Computed values

Within hybrid DFT (HSE06), La_Pt⁰ (site 1 of 3) in La2Pt4Si3Sn (P-4m2) (30 atoms/cell) is found to have a DOS near EF (about ±0.4 eV) of 0.359 states/eV per atom.
a (100)-oriented Au2RhSc surface (I4/mmm) (5.8 Å thick film) was studied in HSE12 (remark: doubtful), where its DOS near EF (about ±0.2 eV) equals 0.465 states/eV per atom.
Within r2SCAN+rVV10, AsCsCu (P-1) is found to have a calculated E_gap of 0.00 eV.
A (001) film of Au5Ga2Zn2 (around 10 Å in thickness, indices relative to the ordered structure's axes, outermost Au exchanged for Cu) was studied in hybrid DFT (HSE06), where its calculated E_gap equals 0.00 eV.
Within hybrid DFT (HSE06), a (010)-oriented AlAsGaSb surface (Pmc2_1) (14.4 Å thick film) is found to have an E_vac − E_CBM of 4.06 eV.
Within DFT-PBEsol, W_Mo in GaMn2Mo (P4/mmm) (25% W-doped) is found to have a DOS near EF (about ±0.4 eV) of 1.009 states/eV per atom, a DOS spin polarization near EF of -27.13 % and a maximum local spin moment of 0.368 μB.
Within DFT-PBEsol, a (11-20) film of Fe2LaSi (ca. 8 Å thick, in the ordered crystal's own setting) is found to have a net spin moment of 0.66 Bohr magnetons per atom.
Within hybrid DFT (HSE06), Se_Sb in Al2Ga2P3Sb (Pm) (1 out of 4) is found to have a calculated widest DOS gap near the Fermi level EF of 1.303 eV and a calculated occupied-unoccupied gap of 0.000 eV.
Within PET-OMat-S (machine-learned potential), Co_Ir in BaIn9Ir2 (P6/mmm) (1 out of 4) is found to have a substitution energy of 0.59 eV.
Within HISS, a (001)-oriented TiV surface (P4/nmm) (12.9 Å thick film) is found to have a calculated E_gap of 0.00 eV.
a (11-20)-oriented BaRhZn2 surface (R3m) (6.5 Å thick film) was studied in hybrid DFT (HSE06), where its calculated E_gap equals 0.00 eV.
Within r2SCAN+rVV10, Co_Nb⁰ in CoNbTe2 (P3m1) (36-atom cell, chemical potentials of the pure elements) is found to have an energy of formation of 2.07 eV.
Within DFT-PBEsol, V_Ba⁰ in Ba6Ga5O (R-3c) (24-atom cell, chemical potentials of the pure elements) is found to have an energy of formation of 1.33 eV.
Hf_W in Cr2NbW (P4/mmm) (1 out of 8) was studied in DFT (LDA), where its DOS near EF (about ±0.4 eV) equals 0.734 states/eV per atom.
Si substituting for P (next to 3 B and 1 Ga) in GaB2P2Sb (P3m1) (1 in 8) was studied in PET-OMat-S (machine-learned potential), where its substitution energy equals 0.19 eV.
AgAl2CuTe4 (I-42m) was studied in DFT (LDA), where its bulk elastic modulus equals 60 GPa.
Co2AgAl2 (R3m) was studied in DFT (r2SCAN), where its lattice constant a equals 2.741 Å and its cell parameter along the c axis equals 31.11 Å.
Within hybrid DFT (HSE06), a (11-20)-oriented CsS2Sc surface (R3m) (17.2 Å thick film) is found to have a calculated E_gap of 2.84 eV.
a (100)-oriented C2Ge5Sn3 surface (Imm2) (7.7 Å thick film) was studied in MS-B86bl (remark: doubtful: it includes the strain energy of another functional's geometry), where its surface formation energy equals 0.57 J/m².
V_N⁰ (next to 6 Sc) in N8Sc7Y (Fm-3m) (32 atoms/cell) was studied in DFT (r2SCAN), where its average nearest-neighbor outward relaxation at the defect site equals 0.081 Å and its maximum host-atom displacement equals 0.100 Å.
Within DFT (r2SCAN), a (0001)-oriented hcp Co surface (P6_3/mmc) (17.9 Å thick film) is found to have a net spin moment of 1.79 Bohr magnetons per atom.
Ag2BiF8Sb (I4/mmm) was studied in hybrid DFT (HSE06), where its calculated E_gap equals 3.52 eV.
V_Ti⁰ (next to 1 Al, 12 Fe and 3 Ti) in AlFe8Ti3 (R3m) (36 atoms/cell) was studied in DFT (r2SCAN) (remark: doubtful), where its DOS spin polarization near EF equals -0.53 %, its net μ_spin per cell equals 39.24 μB and its maximum local spin moment equals 2.209 μB.
Within DFT-PBEsol, Pd2Pt8Rh (C2/m) (remark: without LO-TO splitting) is found to have a highest optical phonon frequency at Γ of 203 cm^-1.
Within MACE-MPA-0 (machine-learned potential), a neutral O interstitial in La12InSn3 (P4/mmm) (32-atom cell, from the pure elements) is found to have an energy of formation of -4.57 eV.
V_Si⁰ in Al2LaSi2 (P-3m1) (45-atom cell, chemical potentials of the pure elements) was studied in DFT (LDA) (remark: doubtful: it includes the strain energy of another functional's geometry), where its energy of formation equals 2.21 eV.
Within DFT (r2SCAN), Cd_In in 3R-AgInO2 (1 out of 7) is found to have a substitution energy of 2.57 eV.
Within r2SCAN+D3(BJ), Sn4GeSe10 (C2/m) is found to have a formation enthalpy of -0.38 eV atom⁻¹.
Within DFT-PBEsol, La2AlSi (P21/m) is found to have a DOS near EF (about ±0.2 eV) of 0.906 states/eV per atom.
As_Ga⁰ (site 2 of 7) in As4Ga7P2Sb (Cm) (42-atom cell, chemical potentials of the pure elements) was studied in optB88-vdW (remark: doubtful: it includes the strain energy of another functional's geometry), where its energy of formation equals 2.07 eV.
H4Mg4PRa4Sb3 (P3m1) was studied in r2SCAN+rVV10, where its calculated E_gap equals 2.06 eV.
Within DFT-PBEsol, As2BaCdSr (Cmc2_1) is found to have a S-wave velocity of the polycrystalline material of 2.147 km s⁻¹ and a ΘD (elastic) of 229.8 K.